- Rh5NiIn6 (P2/m), neutral indium vacancy defect (v_In) (next to 6 In, 1 Ni and 7 Rh), 24-site supercell, all Δμ = 0 relative to the elemental phases: MACE-MPA-0 (machine-learned potential) (remark: doubtful) formation energy 2.00 eV